Simulation summary

Q: What does ωB97M-V//ωB97X-D3(BJ) give for the gas-phase ion-pair formation e⁻ + PO2 → PO⁺ + O⁻ + e⁻ (remark: not checked against measurements)?
A: The thermochemical onset at 0 K is 11.94 eV.

Task: estimate the B2GP-PLYP-D3(BJ)//ωB97X-D3(BJ) result for InCl(AsH3)⁻ formation by electron attachment to gas-phase InCl2(AsH3) with loss of a neutral chlorine atom (remark: not checked against measurements).
Answer: thermochemical onset at 0 K 1.56 eV